Formula	Symmetry	Case	Functional	Remark	Result
wurtzite AlN	P63mc	Ca on Al's site next to Ca on Al's site, charge +1, spin 3/2, about C1 symmetry, nucleus: Al with 4 N at 1.86 to 1.89 Å, 1.86 Å from the atom with the most spin	DD-PBE0 on HSE06 geometries	the ground state is unsure; the isotropic part lacks core polarization	isotropic ²⁷Al hyperfine coupling a -9.46 MHz; axial ²⁷Al hyperfine coupling b (A∥ = a + 2b) 0.32 MHz
amorphous Zr2Al2O7	-	reaction Al-O + H2 → Al-H + H-O of one molecule with one Al-O bond, at one 1.86 Å bond picked for a low transition state, with the attacked Al bonded to 5 O, and the leaving O to 2 Al and 2 Zr at angles of 90°, 132° and 140° to the bond	PBE0-D3(BJ) on r2SCAN+rVV10 geometries	the same calculation in r2SCAN+rVV10 missed its lab check on reaction energies; a learned potential made the glass; other bonds change too; the search is unsure in glasses with a metal	reaction energy (from the free gas and the empty glass, negative if favourable) 0.55 eV
orthorhombic hafnium dioxide	Pca2<sub>1</sub>	F–Mg complex (F<sub>O</sub>–Mg<sub>Hf</sub>), charge 0, spin 1/2, on the O site with 3 Hf at a mean 2.10 Å, about C1 symmetry, nucleus: O with 2 Hf at 2.00 to 2.09 Å and 1 Mg at 2.16 Å, 2.62 Å from the atom with the most spin	r2SCAN on HSE06 geometries	this charge is never the stable one; the electron may be partly the host's own	quadrupole coupling eQVzz/h of ¹⁷O -1.12 MHz; net spin on the atom (in its Voronoi cell) 0.078 electrons
hexagonal silicon carbide	P6<sub>3</sub>mc	Sc substituting for Si at the Si core of an intrinsic (vacancy-type) Frank partial, 4H polytype, b = 1/4[0001], line direction ⟨11-20⟩, fault plane (0001), lowest-energy core found, one defect every 12.3 Å along the line	r²SCAN	not checked against measurements	transition level above the bulk valence band (+1/0, at the core) 0.87 eV; transition level above the bulk valence band (0/-1, at the core) 1.48 eV; transition level above the bulk valence band (0/-1, in the bulk) 0.24 eV
gas-phase conversion of Sc(CH<sub>3</sub>O)Br<sub>2</sub> to Sc(CH<sub>3</sub>O)<sub>2</sub>Br via protonolysis by CH<sub>3</sub>OH with release of HBr	-	-	collision-limit rate theory on PBE0-D3(BJ)//ωB97X-D3(BJ)	the same calculation in ωB97M-V missed its lab check on rates; no saddle was found, and the real rate may be far lower; the pair may be trapped as a complex	log10 of an upper bound on the rate constant in cm³ molecule⁻¹ s⁻¹ (100 °C, high-pressure limit) -14.6; log10 of an upper bound on the rate constant in cm³ molecule⁻¹ s⁻¹ (200 °C, high-pressure limit) -13.7; log10 of an upper bound on the rate constant in cm³ molecule⁻¹ s⁻¹ (300 °C, high-pressure limit) -13.0; log10 of an upper bound on the rate constant in cm³ molecule⁻¹ s⁻¹ (400 °C, high-pressure limit) -12.5
HfO<sub>2</sub> + 6.25 at.% Er (cation basis), orthorhombic Pbca, antipolar, with 1.56% of O sites empty to balance the dopant charge	-	epitaxially strained to the (111) plane of the polar phase at 0% biaxial strain, in its own lowest-energy orientation, single Hf<sub>30</sub>Er<sub>2</sub>O<sub>63</sub> SQS	r2SCAN+rVV10	not checked against measurements	energy relative to the polar Pca21 film -15.3 meV per formula unit
otherwise clean Si0.75Ge0.25(001)-2×1	-	band of the Si-Cl stretch of Cl bonded to Si (one mode per cell) at the reacting site before the step Cl* + H* → HCl(g) (at the two atoms of one dimer (Si-Cl and Si-H)), cell area 2.4 nm²	PBEsol	not checked against measurements	infrared intensity (per cell, field normal to the surface) 22 km/mol
[Hg(C<sub>3</sub>H<sub>4</sub>N<sub>2</sub>)<sub>2</sub>(H<sub>2</sub>O)<sub>2</sub>]²⁺ in aqueous solution	-	roughly seesaw, singlet, ligand bound by 2 ring N, protonated at ring N ×2; ligand, in any protonation state: imidazole	ωB97M-V/SMD//B3LYP-D4 with no outer waters	-	Wiberg bond order from Hg to the ligand's ring N 0.40
an adlayer of SiH on Si/Ti-terminated Ti5Si3(0001)	-	1.44 nm² cell	r2SCAN+rVV10//rev-vdW-DF2	not checked against measurements; run without spin, with rev-vdW-DF2's change with spin added; the program warned about an electronic state	mean formation energy per adsorbate (0.7 per nm², against SiH4(g) and H2(g)) -0.85 eV; mean formation energy per adsorbate (4.2 per nm², against SiH4(g) and H2(g)) -0.79 eV; mean formation energy per adsorbate (13.9 per nm², against SiH4(g) and H2(g)) -0.38 eV
nitrogen incorporated in place of oxygen in an amorphous InGaZnO<sub>4</sub> network quenched at 270 kelvin per picosecond	-	site: O, original neighbors: Ga 1.87 Å, Ga 1.92 Å, In 2.18 Å, Zn 2.22 Å	DD-PBE0	a learned potential made the glass; not checked against measurements, and a related check on crystals missed; a single hole may be bound too weakly; one site in one model; may include the glass's own relaxation; includes a lasting rearrangement of the glass	transition level below conduction band (+1/0) 1.01 eV; transition level above valence band (+1/0) 2.27 eV
adsorbate-free Pt(111)	-	reaction AlMe2* → AlMe* + Me* (further dissociation; following AlMe3 → AlMe2* + Me*; the grafted Al is bonded to three Pt of the surface), 1.07 nm² surface cell	RPBE//r2SCAN+rVV10	not checked against measurements; a ligand had already left the adsorbed group, unlike in the equation; its electronic state is in doubt; the initial surface has a lower form; the starting fragment isn't quite the equation's; the starting surface has a lower form	reaction energy 1.05 eV; reaction energy (to the product, at the best site found) -0.09 eV
(111) face of bare iridium	-	ordered monolayer of the sulfonic acid C8H18O3S (R-SO3H → RSO3* + ½ H2, R = octyl), coverage 5.24 molecules nm⁻², 1 per surface cell	optB88-vdW on rev-vdW-DF2 geometries	this kind of calculation missed its lab check; such changes were mostly too negative; noisy by about 0.05 eV	change in work function on coating -3.51 eV
gallium(III) nitride	-	Li–O complex (Li<sub>Ga</sub>–O<sub>N</sub>), M<sub>tot</sub> = 1 μ_B at q = 0, M<sub>tot</sub> = 0 μ_B at q = -1	r2SCAN + one-dimensional multiphonon theory with HSE06 coupling	from an extrapolated curve; near or past the s-wave limit, so it only shows fast capture; such values missed their lab check badly, and real capture can be far faster	direct multiphonon capture cross-section at 300 K (hole capture at charge -1) 2.6e-14 cm²
organosilicate glass (SiCOH) with CH2 as a quarter of its bridges (modelled as Si32C16O48H32)	-	reaction Si-C + HBr → Si-Br + H-C of one molecule with one Si-C bond, at one 1.85 Å bond picked as typical, with the attacked Si bonded to 2 O and 2 C, and the leaving C to 2 H and 2 Si at angles of 109°, 109° and 110° to the bond	transition-state theory on r2SCAN+rVV10	not checked against measurements; the glass is a bond-switching model; may be several orders of magnitude too high; no tunnelling or back reaction	log10 of the rate constant in s⁻¹ (once the molecule is beside the bond, 25 °C) -7.7; log10 of the rate per bond in s⁻¹ (in equilibrium with the gas at 1 bar, 25 °C) -20.4
bare θ-TaN(0001), ending in Ta	-	ordered monolayer of the amine C8H19N (R-NH2 → RNH2*, R = octyl), 4.48 molecules per nm², 1 per cell	rev-vdW-DF2	this kind of calculation missed its lab check; such tilts were far too large	tilt of the tails from the surface normal 35 degrees
trigonal Cu<sub>2</sub>Al<sub>3</sub> intermetallic	P-3m1	randomly distributed Cu vacancies, 6.0 defects per 100 lattice sites, i.e. 15% of the Cu sublattice	r2SCAN on PBEsol geometries	-	density of states at the Fermi level 0.23 states/(eV atom)
a-In–Ga–Zn–O with cation ratio In:Ga:Zn = 1:3:6	-	O atom (bonded to 1 Ga and 3 Zn; 3.25 Å from the defect) at interstitial H (charge -1; as H on metal; nearest metals Zn at 1.7 Å, Zn at 1.7 Å, Zn at 3.1 Å, Zn at 3.1 Å and Zn at 3.3 Å)	r²SCAN	such values missed their lab check; a learned potential made the glass; usually not the lowest form at this charge	quadrupole coupling C_Q of ¹⁷O 3.30 MHz; field-gradient asymmetry η 0.36
amorphous In-Ga-Zn oxide (In:Ga:Zn = 3:2:1)	-	O atom (neighbours In at 2.08 Å (which has 5 O), In at 2.12 Å (6 O), In at 2.15 Å (6 O), In at 2.18 Å (6 O)), defect-free, quenched sample 8, 1 eV broadening, energy scale calibrated to ZnO's measured peak	r2SCAN with a full core hole	such values missed their lab check; a learned potential made the glass	onset of the O K-edge absorption (where the cross-section reaches 0.25 Mb) 532.00 eV; centroid of the O K-edge absorption (over 528 to 548 eV) 538.69 eV; peak energy of the O K-edge absorption (1st of 3 peaks) 533.7 eV; peak energy of the O K-edge absorption (2nd of 3 peaks) 537.5 eV; peak energy of the O K-edge absorption (3rd of 3 peaks) 542.2 eV
a shorted capacitor of polar (Pca21) Hf0.5Zr0.5O2 (001) between Mo(110) electrodes	-	8 cation planes thick, ordered alloy, bcc Mo strained to fit the film, abrupt single-domain model, polarization counted from cubic fluorite, with 1/2 O removed and 1/2 N added for each outermost cation at its top interface, at the bottom electrode	PBEsol with a finer k-mesh on r2SCAN+rVV10 geometries	the same calculation in r2SCAN+rVV10 missed its lab check; includes any change in the interface's bonding	change in the electron barrier on polarization switching (pointing away from the electrode minus toward it) 0.04 eV
single Bi atom on freestanding monolayer 1H-MoSe<sub>2</sub> with an O_Se substitutional defect in the upper face	-	adatom site after deposition from below	r2SCAN+rVV10	-	Bader charge of Bi 0.11 e; Hirshfeld moment of Bi 2.58 μB; net spin moment 3 μB; shortest Bi-Se distance 3.55 Å
one N atom on free-standing monolayer 1H-MoS2 with two S vacancies, one in each face and as close as they can be	-	at the transition state for passing through	r2SCAN+rVV10	bonds of the sheet break open	harmonic wavenumber of the guest with the sheet held still (highest mode) 709 cm-1; harmonic wavenumber of the guest with the sheet held still (2nd highest mode) 687 cm-1; harmonic wavenumber of the guest with the sheet held still (3rd highest mode, negative if imaginary) -293 cm-1
gas-phase ligand exchange Ru(Me-amd)2(CO)2 + AlCl3 → Ru(Me-amd)Cl(CO)2 + Al(Me-amd)Cl2	-	Me-amd: N,N'-dimethylacetamidinate	ωB97X-D3(BJ)	-	Ru-N distance (reacting bond in the first reactant) 2.09 Å; Ru-N Mayer bond order (reacting bond in the first reactant) 1.02; Hirshfeld charge on the Ru in the first reactant 0.42 e; Al-Cl distance (reacting bond in the second reactant) 2.07 Å; Al-Cl Mayer bond order (reacting bond in the second reactant) 1.27; Hirshfeld charge on the Al in the second reactant 0.54 e
(Ge, Ti)-codoped t-ZrO<sub>2</sub> (P42/nmc) with dopants on 6.25% and 6.25% of cation sites, respectively	-	σ = 0, single SQS configuration, Zr<sub>28</sub>Ge<sub>2</sub>Ti<sub>2</sub>O<sub>64</sub>	r²SCAN	the same calculation in r2SCAN+rVV10 missed its lab check; the tetragonal cell is distorted, and is tetragonal only on average	mean static permittivity (at fixed strain) 42.6; lowest principal static permittivity (at fixed strain) 18.5; middle principal static permittivity (at fixed strain) 51.1; highest principal static permittivity (at fixed strain) 58.2
zinc(II) oxide	-	Cu–Ga complex (Cu<sub>Zn</sub>–Ga<sub>Zn</sub>), charge +1, spin 1/2, about C1 symmetry, nucleus: O with 4 Zn at 1.97 to 1.98 Å, 4.97 Å from the atom with the most spin	r2SCAN on HSE06 geometries	-	quadrupole coupling eQVzz/h of ¹⁷O -0.50 MHz; net spin on the atom (in its Voronoi cell) 0.006 electrons
gaseous diethylamine (HNEt2)	-	C atom (bonded to 3 H and C; one of 2 alike), one molecule in free space	CCSD(T) with a fixed core hole on r2SCAN+rVV10 geometries	-	core-level C 1s binding-energy shift (relative to C bonded to 4 H in gaseous CH4) -0.28 eV
H-terminated Ge(111) (one H per surface Ge atom)	-	etch step (*Ge)GeF3 + F2(g) → *GeF + GeF4(g) (F2 breaking the last Ge-Ge back bond; once the site has reacted with 2 HF), 1.25 nm² surface cell	r2SCAN+rVV10	may include the relief of strain in an etched pit	length of the new Ge-F bond in the product 1.79 Å
fluorite calcium fluoride	-	Re dopant on a Ca site (Re<sub>Ca</sub>)	HSE06	-	emission width at 300 K (electron capture at charge +2) 0.77 eV
reaction CH<sub>2</sub>C(O)CHC(O)O* + O* → CHC(O)CHC(O)O* + OH* on the Rh(100) surface	-	-	harmonic transition-state theory on rev-vdW-DF2	this method missed its lab check on barriers	log10 of the forward rate constant in s⁻¹ (200 °C, per site at unit coverages) -0.3; log10 of the forward rate constant in s⁻¹ (300 °C, per site at unit coverages) 2.0; log10 of the forward rate constant in s⁻¹ (400 °C, per site at unit coverages) 3.6; log10 of the backward rate constant in s⁻¹ (300 °C, per site at unit coverages) 4.0
gas-phase protolytic ligand exchange between Ti(CH3)Cl3 and (CH3)2NNH2 forming Ti(CH3N(CH3)NH)Cl3 and CH4	-	-	transition-state theory with Eckart tunneling on ωB97M-V//ωB97X-D3(BJ)	this method missed its lab check on rates	log10 of the reaction probability per collision (100 °C, high-pressure limit) -12.4; log10 of the reaction probability per collision (200 °C, high-pressure limit) -11.3; log10 of the reaction probability per collision (300 °C, high-pressure limit) -10.5; log10 of the reaction probability per collision (400 °C, high-pressure limit) -9.9
atomic C adsorbed on Ni/Si-terminated NiSi(111) precovered with 8.6 CO per nm²	-	1.16 nm² cell	rev-vdW-DF2	the surface itself rearranges	shortest bond from adsorbate C to surface Si 1.84 Å; shortest bond from adsorbate C to surface Ni 2.11 Å
a-In–Ga–Zn–O with cation ratio In:Ga:Zn = 1:1:4	-	O atom (bonded to 1 In, 1 Ga and 1 Zn; to 1 In, 2 Ga and 1 Zn without the defect; 2.70 Å from the defect) at an O vacancy (charge 0; the missing O was bonded to 1 In and 2 Zn; nearest metals Zn at 1.6 Å, Zn at 1.7 Å, In at 1.8 Å, Zn at 2.8 Å and In at 3.0 Å)	r²SCAN	such values missed their lab check; a learned potential made the glass	quadrupole coupling C_Q of ¹⁷O 4.19 MHz; field-gradient asymmetry η 0.76
aqueous-phase conversion of [Sb(OH)<sub>6</sub>]⁻ to [Sb(H<sub>3</sub>SiO<sub>4</sub>)(OH)<sub>5</sub>]⁻ by H<sub>4</sub>SiO<sub>4</sub> with release of H<sub>2</sub>O	-	ligand, in any protonation state: silicate	ωB97M-V/SMD//B3LYP-D4 with 12 explicit outer waters plus a DLPNO-CCSD(T) correction found without them	not checked against measurements, and ωB97M-V/SMD's mean absolute error on binding constants is 2.5 log units	log10 of the equilibrium constant at 25 °C 2.2